Simulation summary

Q: What does r²SCAN give for Al on Hf's site next to In on Hf's site in monoclinic HfO2 (P21/c) (charge -2)?
A: The net Bader charge of one oxygen atom located 3.0 Å from the center of the defect, for the lower-valued of 2 kinds of site there is -1.34 e, the Bader charge of one O atom 3.0 Å from the defect center (higher value of the 2 types at that distance) is -1.28 e, the net Bader charge of one oxygen atom located 3.1 Å from the center of the defect, for the lower-valued of 2 kinds of site there is -1.42 e, the Bader charge of one O atom 3.1 Å from the defect center (higher value of the 2 types at that distance) is -1.29 e, the Bader effective charge of an individual O atom at a distance of 3.3 Å from the defect center is -1.30 e and the Bader effective charge of an individual O atom at a distance of 3.4 Å from the defect center is -1.43 e.

Q: What does r²SCAN give for the La$_{Hf}$-Mg$_{Hf}$ complex in ordered Hf$_{0.5}$Zr$_{0.5}$O$_2$ (Pc) (defect with net charge -1 in the polar orthorhombic polymorph, (001) planes occupied alternately by hafnium and zirconium)?
A: The average net Bader charge of 2 oxygen atoms at a distance of 3.8 Å from the defect centre is -1.38 e, the Bader effective charge of an individual O atom at a distance of 4.0 Å from the defect center is -1.33 e and the Bader effective charge of an individual O atom at a distance of 4.2 Å from the defect center is -1.33 e.

Q: What does r2SCAN on r2SCAN+rVV10 geometries give for a surface O atom (bonded to 2 Y, and to Si of the adsorbate; 0.2 Å above the adsorbate-free surface's top heavy atom) beside the adsorbed product of the step O-H* + SiH3(NiPr2) → O-SiH3* + HNiPr2 on hydroxylated bixbyite Y2O3(111), with 3.1 bridging OH per nm² (coverage 0.52 per nm²) (remark: the product may have lower forms)?
A: The ground-state Bader charge of O is -1.59 e and the Bader charge on core-ionised O, counting the hole's positive charge is -0.90 e.

Q: What does r2SCAN on r2SCAN+rVV10 geometries give for a surface O atom (bonded to 3 Zr, and to Zr of the adsorbate; 0.9 Å below the adsorbate-free surface's top heavy atom) beside the adsorbed product of the step O-Zr(C5H5)(NMe2)2* → O-Zr(C5H5)(NMeCH2)* + HNMe2 (earlier: ZrCp(NMe2)3 binds at O-H and loses NMe2 as HNMe2) on hydroxylated monoclinic ZrO2(-111), with 4.5 bridging OH per nm² (coverage 0.75 per nm²) (remark: the product may have lower forms)?
A: The ground-state Bader charge of O is -1.36 e and the Bader charge on core-ionised O, counting the hole's positive charge is -0.85 e.

Q: What does r2SCAN on r2SCAN+rVV10 geometries give for an O atom (bonded to C and Si; one of 2 alike) of intact adsorbed Si(OEt)4 on β-Si$_3$N$_4$ (0001) surface without adsorbates (surface concentration Γ = 0.67 nm⁻²) (remark: the surface is metastable, as it has a lower form; partly dissociated, with a bond stretched by over 18%)?
A: The ground-state Bader charge of O is -1.38 e, the Bader charge on core-ionised O, counting the hole's positive charge is -0.78 e, the Bader electrons gained by the adsorbate upon core-hole creation (overestimates the charge transfer) is 0.16 and the initial-state O 1s CLS range over like atoms (max − min) is 0.15 eV.

Task: estimate the r2SCAN on r2SCAN+rVV10 geometries result for a surface O atom (bonded to H and 2 Zn; donating an H bond to O; 0.1 Å above the adsorbate-free surface's top heavy atom) beside the adsorbed product of the step O-Ga(NMe2)2* + H2O → O-Ga(NMe2)(OH)* + HNMe2 (earlier: Ga(NMe2)3 monomer binds at O-H and loses NMe2 as HNMe2) on hydroxylated wurtzite ZnO(0001) surface with 5.6 OH per nm² in bridge sites (surface concentration Γ = 0.92 nm⁻²) (remark: the slab has an unscreened polarization field; the product may have lower forms).
Answer: ground-state Bader charge of O -1.30 e and Bader charge on core-ionised O, counting the hole's positive charge -0.82 e

Q: What does r2SCAN on r2SCAN+rVV10 geometries give for a surface O atom (bonded to 3 La, and to C of the adsorbate; 0.4 Å above the adsorbate-free surface's top heavy atom) beside intact adsorbed acetylacetone (enol) on bare hexagonal La$_2$O$_3$(0001) surface (surface concentration Γ = 0.83 nm⁻²) (remark: at best metastable, as a reacted form is lower; a little less sure, as it converged slowly)?
A: The Bader charge on core-ionised O, counting the hole's positive charge is -0.77 e.

Task: estimate the r²SCAN result for the N$_{O}$-H$_{i}$ complex in alpha-quartz GeO$_2$ (in the q = 0 charge state).
Answer: average net Bader charge of 2 oxygen atoms at a distance of 3.4 Å from the defect centre -1.26 e and average net Bader charge of 2 germanium atoms at a distance of 3.6 Å from the defect centre 2.52 e

Q: What does r2SCAN on r2SCAN+rVV10 geometries give for a surface O atom (bonded to Si, and to Cr of the adsorbate; 0.4 Å below the adsorbate-free surface's top heavy atom) beside the adsorbed product of the step O-H* + CrO2Cl2 → O-CrO2Cl* + HCl on α-cristobalite SiO2(101) with 4.9 single silanols per nm² (coverage 0.61 per nm²) (remark: the product may have lower forms)?
A: The ground-state Bader charge of O is -1.24 e.

Q: What does r²SCAN give for an added O atom (bonded to 5 Ta at 2.18 to 2.59 Å; in the electrode's outer plane) at O on N's site (in the electrode's outer plane) in a stack of amorphous SiO$_2$ layer between (001)-oriented TaN electrodes with an additional 4.0 oxygen atoms per square nanometre (remark: one small model of the interface)?
A: The ground-state Bader charge of O is -1.40 e.

Task: estimate the r2SCAN on r2SCAN+rVV10 geometries result for an O atom (in O2Ru; bonded to Ru, and to Si of the surface) of reacted RuO4 (split into ClO2Ru (with Cl from the slab, on Si) and 2 × O (on Si)) on Cl-capped Si(111) with Cl bonded 1:1 to the top-layer Si atoms (surface concentration Γ = 0.87 nm⁻²) (remark: other products may be lower).
Answer: ground-state Bader charge of O -1.32 e

Task: estimate the r2SCAN on r2SCAN+rVV10 geometries result for an O atom (in C4CrO4; bonded to C, and to Ir of the surface) of reacted Cr(CO)6 (split into C4CrO4 (on Ir), CO2 (with O from the slab, with no bond to the surface) and CO (on Ir)) on 0.25 ML O(fcc)/Ir(111)-(2×2) (surface concentration Γ = 0.98 nm⁻²) (remark: other products may be lower).
Answer: ground-state Bader charge of O -1.13 e, Bader charge on core-ionised O, counting the hole's positive charge -0.74 e and Bader electrons gained by the adsorbate upon core-hole creation (overestimates the charge transfer) 0.81